Computed values

Calculations on monoclinic Zr$_{3}$Ag$_{2}$In$_{4}$ in C2/m with r2SCAN meta-GGA yield a mean interband ε2 from 800 to 2500 nm of 28.
With r2SCAN meta-GGA, we obtain for tetragonal Fe$_{2}$RhCu in I4/mmm a mean interband ε2 from 800 to 2500 nm of 28.
With r2SCAN meta-GGA, we obtain for orthorhombic ordered Hf$_{1.5}$Zr$_{0.5}$Si in Fmm2 a mean interband ε2 from 800 to 2500 nm of 28.
Calculations on orthorhombic Hf$_{6}$MnZn$_{5}$ in Immm with r2SCAN meta-GGA yield a mean interband ε2 from 800 to 2500 nm of 28.
Calculations on hexagonal ScTa$_{4}$S$_{8}$ in P6$_{3}$/mmc with r2SCAN meta-GGA yield a mean interband ε2 from 800 to 2500 nm of 1.9.
Calculations on LaRuSn2 in P21/m with r2SCAN meta-GGA yield a mean interband ε2 from 800 to 2500 nm of 24.
With r2SCAN meta-GGA, we obtain for hexagonal Zr$_{3}$RhIr$_{2}$Zn$_{3}$ in P$\bar{6}$2m a mean interband ε2 from 800 to 2500 nm of 39.
With r2SCAN meta-GGA, we obtain for rhombohedral Sc$_{8}$As$_{3}$PS$_{4}$ in R$\bar{3}$m a mean interband ε2 from 800 to 2500 nm of 2.1.
With r2SCAN meta-GGA, we obtain for tetragonal FePdAgAu in P4mm a mean interband ε2 from 800 to 2500 nm of 37.
Calculations on Sr3Au4Bi4 in Immm with r2SCAN+rVV10 yield a mean interband ε2 from 800 to 2500 nm of 22.
With r2SCAN meta-GGA, we obtain for InNb4O5F in P4/mmm a mean interband ε2 from 800 to 2500 nm of 4.2.
With r2SCAN+rVV10, we obtain for monoclinic WTeSe in C2/m a mean interband ε2 from 800 to 2500 nm of 10.
With r2SCAN meta-GGA, we obtain for tetragonal Rh$_{2}$TiIn in P4/mmm a mean interband ε2 from 800 to 2500 nm of 21.
Calculations on orthorhombic SrPt$_{2}$In$_{3}$ in Cmcm with r2SCAN meta-GGA yield a mean interband ε2 from 800 to 2500 nm of 28.
Calculations on rhombohedral Zn$_{6}$As$_{5}$ in R$\bar{3}$c with r2SCAN meta-GGA yield a mean interband ε2 from 800 to 2500 nm of 7.4.
With r2SCAN meta-GGA, we obtain for monoclinic SrAlSn$_{2}$ in P2$_{1}$/m a mean interband ε2 from 800 to 2500 nm of 13.
Calculations on Zr4CoBi in P21/m with r2SCAN meta-GGA yield a mean interband ε2 from 800 to 2500 nm of 33.
Calculations on orthorhombic Ti$_{5}$Si$_{2}$P$_{2}$ in Cmce with r2SCAN meta-GGA yield a mean interband ε2 from 800 to 2500 nm of 40.
With r2SCAN meta-GGA, we obtain for LaRh2Ga in R-3m a mean interband ε2 from 800 to 2500 nm of 37.
With r2SCAN meta-GGA, we obtain for PrCo2B2 (praseodymium cobalt boride) in I4/mmm, tetragonal a mean interband ε2 from 800 to 2500 nm of 23.
With r2SCAN meta-GGA, we obtain for WMoMn2P4 in P-6m2 a mean interband ε2 from 800 to 2500 nm of 31.
Calculations on tetragonal BaPdIn$_{2}$Ge in I4mm with r2SCAN meta-GGA yield a mean interband ε2 from 800 to 2500 nm of 16.
Calculations on trigonal BaCaMg$_{2}$Ga$_{2}$ in P$\bar{3}$m1 with r2SCAN meta-GGA yield a mean interband ε2 from 800 to 2500 nm of 27.
Calculations on PdCd in P4/mmm with r2SCAN meta-GGA yield a mean interband ε2 from 800 to 2500 nm of 14.
With r2SCAN meta-GGA, we obtain for Ti6CN in C2/m a mean interband ε2 from 800 to 2500 nm of 25.
With r2SCAN meta-GGA, we obtain for tetragonal Ta$_{4}$MoIr$_{5}$ in P4/mmm a mean interband ε2 from 800 to 2500 nm of 17.
With r2SCAN meta-GGA, we obtain for rhombohedral Nb$_{2}$V$_{3}$W in R$\bar{3}$m a mean interband ε2 from 800 to 2500 nm of 44.
Calculations on V3Mo3Si2 in Pmm2 with r2SCAN meta-GGA yield a mean interband ε2 from 800 to 2500 nm of 52.
With r2SCAN meta-GGA, we obtain for orthorhombic La$_{3}$Au$_{4}$In$_{4}$ in Immm a mean interband ε2 from 800 to 2500 nm of 35.
With r2SCAN meta-GGA, we obtain for tetragonal Ta$_{3}$P in P4$_{2}$/n a mean interband ε2 from 800 to 2500 nm of 48.
Calculations on orthorhombic Ta$_{6}$NbRh in Amm2 with r2SCAN meta-GGA yield a mean interband ε2 from 800 to 2500 nm of 41.
With r2SCAN meta-GGA, we obtain for BaMg3Pb2 in C2/m a mean interband ε2 from 800 to 2500 nm of 24.